First-principles data

Mg2MnPd3 (P-3m1), (10-10) surface, 3.8 Å film
functional: hybrid DFT (HSE06)
remark: not the ground state; doubtful
density of states within about 0.2 eV of the Fermi level: 0.314 states/eV per atom

Cu1 Ni2 Ti1 (P4/mmm, no. 123)
functional: HSE12
density of states within about 0.2 eV of the Fermi level: 0.235 states/eV per atom
mean Fermi velocity: 6.719 10⁵ m/s

Fe2 Pd8 Sb1 (C2/m, no. 12), (100) slab, film thickness 20.0 Å
functional: HSE03
density of states within about 0.2 eV of the Fermi level: 0.384 states/eV per atom
spin polarisation near the Fermi level: -28.63 %
largest spin moment on one atom: 3.753 μB

Pt2 Sn1 (I4/mmm, no. 139), (100) slab, film thickness 3.9 Å
functional: DFT (PBEsol)
density of states within about 0.2 eV of the Fermi level: 0.459 states/eV per atom

C1 Sb1 Ti2 (R-3m, no. 166), (11-20) slab, film thickness 4.8 Å
functional: DFT (PBEsol)
density of states within about 0.2 eV of the Fermi level: 0.905 states/eV per atom

Ga4 In1 Ir5 (P4/mmm, no. 123), (110) slab, film thickness 6.3 Å
functional: hybrid DFT (HSE06)
density of states within about 0.2 eV of the Fermi level: 0.417 states/eV per atom

Al8 Mo2 Nb1, (100) film, around 14 Å in thickness, indices relative to the ordered structure's axes, outermost Al exchanged for Co
functional: DFT (r2SCAN)
remark: doubtful: the cell isn't fully relaxed
density of states within about 0.2 eV of the Fermi level: 0.369 states/eV per atom
spin polarisation near the Fermi level: -1.36 %
largest spin moment on one atom: 1.842 μB

Au1 Co1 Cu1 Sn3 (P-3m1, no. 164), (10-10) slab, film thickness 3.5 Å
functional: DFT (r2SCAN)
density of states within about 0.2 eV of the Fermi level: 0.611 states/eV per atom

Au1 C1 Zr2 (Cmcm, no. 63), (001) slab, film thickness 7.0 Å
functional: DFT (r2SCAN)
density of states within about 0.2 eV of the Fermi level: 0.844 states/eV per atom

Ge1 Hf1 Ta1 (P4/nmm, no. 129), (100) slab, film thickness 9.5 Å
functional: hybrid DFT (HSE06)
density of states within about 0.2 eV of the Fermi level: 0.625 states/eV per atom

Ru2Co3Ni (P3m1), (11-20) surface, 6.5 Å film
functional: HSEsol
remark: doubtful: the cells may be in different spin or electronic states, so their differences needn't come from the stated change
density of states within about 0.2 eV of the Fermi level: 0.355 states/eV per atom
spin polarisation near the Fermi level: 12.80 %

Al2 Ge2 Sr3 (Immm, no. 71), (010) slab, film thickness 7.2 Å
functional: hybrid DFT (HSE06)
density of states within about 0.2 eV of the Fermi level: 0.470 states/eV per atom

Cu4 Ni3 (C2/m, no. 12), (100) slab, film thickness 4.1 Å
functional: DFT (PBEsol)
density of states within about 0.2 eV of the Fermi level: 1.250 states/eV per atom
spin polarisation near the Fermi level: -47.35 %
largest spin moment on one atom: 0.374 μB

Ge2 Ho1 Ru2 (I4/mmm, no. 139), (100) slab, film thickness 8.4 Å
functional: DFT (PBEsol)
remark: doubtful
density of states within about 0.2 eV of the Fermi level: 1.569 states/eV per atom

Ba2 Cd1 (I4/mmm, no. 139), (110) slab, film thickness 8.9 Å
functional: DFT (LDA)
density of states within about 0.2 eV of the Fermi level: 1.229 states/eV per atom

Fe2 Pd1 Ti3 (P4/mmm, no. 123), (110) slab, film thickness 4.1 Å
functional: DFT (r2SCAN)
density of states within about 0.2 eV of the Fermi level: 0.851 states/eV per atom